Calculations on NaGeAsTe<sub>3</sub> (#156) with HSE06 yield a calculated electronic band gap of 0.93 eV.
Calculations on Cs<sub>2</sub>Cu<sub>3</sub>Se<sub>3</sub> (#8) with PBEsol yield a ρ of 4.96 g/cm^3 and a D(E<sub>F</sub>) of 0.26 per eV per atom.
Calculations on Ba<sub>2</sub>NbMoO<sub>6</sub> (#225) with r2SCAN yield a ρ of 6.76 g/cm^3.
Calculations on Pb<sub>3</sub>IF<sub>5</sub> (#129) with r²SCAN, of the electrons alone, at long wavelengths yield a refractive index anisotropy (Δn) of 0.209 and an index of refraction (n) of 2.038.
With r2SCAN, we obtain for HfZnGeSi (#129) a total magnetic moment per atom of 0.00 Bohr magnetons per atom.
With r²SCAN+rVV10, we obtain for TaTeSe (Cm) a total magnetic moment per atom of 0.00 Bohr magnetons per atom.
Calculations on In<sub>2</sub>O<sub>2</sub>(CO<sub>3</sub>) (#62) with HSE06 yield a calculated E<sub>g</sub>^dir of 4.03 eV, a ρ of 5.40 g/cm^3 and an energy relative to competing phases of 39 meV/atom.
With r²SCAN+rVV10, we obtain for tetragonal BiOI (P4/nmm) a calculated Kane energy E<sub>P</sub> of the lowest direct interband transition of 0.00 eV and a calculated absorption onset offset E<sub>onset</sub> − E<sub>g</sub> of 0.53 eV.